First-principles data

With r2SCAN + SOC, we obtain for Ga4SnSb2Te in I-42m (remark: The undoped crystal's own electrons and holes change the coefficient by 10 μV/K or more up to 10¹⁸ per cm³ at 600 K and up to 10¹⁹ at 900 K, and the second set's often at heavier doping and lower temperature too. Those values, of which some even have their sign reversed, hang on the gap, and on giving electrons and holes the same relaxation time. r2SCAN usually makes a gap too narrow. HSE06 gives these bands a gap of 0.63 eV) a undoped conductivity over relaxation time (300 K) of 0.0056 ×10¹⁸ per Ω m s, a undoped conductivity over relaxation time (600 K) of 0.16 ×10¹⁸ per Ω m s and a undoped conductivity over relaxation time (900 K) of 0.78 ×10¹⁸ per Ω m s.